Computed values

According to MACE-MPA-0 (machine-learned potential), Zr₄MoCN₄ (Imm2) has a B0 of 256 GPa.

According to PET-OMat-S (machine-learned potential), TaMnAl₂ (P4/mmm) has a B0 of 135 GPa.